Task: estimate the DFT-r2SCAN result for the intermetallic Hf5Pd3(001) surface (space group P4/mmm).
Answer: WF 4.36 eV

Task: estimate the DFT-r2SCAN result for the (105) surface of LaNi2Si2 (space group I4/mmm) (no spin).
Answer: WF 3.46 eV

Q: What does DFT-PBEsol give for the intermetallic YNi2Zn3(11-21) surface (space group P6/mmm) (spin-restricted)?
A: The WF is 3.95 eV.

Task: estimate the DFT-r2SCAN result for the intermetallic Sc5Ir4Ga(100) surface (space group P4/m).
Answer: WF 3.56 eV

Q: What does DFT-r2SCAN give for the B2 RhAl(221) surface (space group Pm-3m)?
A: The WF is 4.64 eV.

Task: estimate the DFT-r2SCAN result for the intermetallic UCoGa5(001) surface (space group P4/mmm) (alternative termination).
Answer: WF 4.35 eV

Q: What does DFT-r2SCAN give for the CsCl-type IrGa(210) surface?
A: The WF is 4.73 eV.

Task: estimate the r2SCAN+rVV10 result for the Ge3Te4(0001) surface (space group R-3m).
Answer: WF 4.92 eV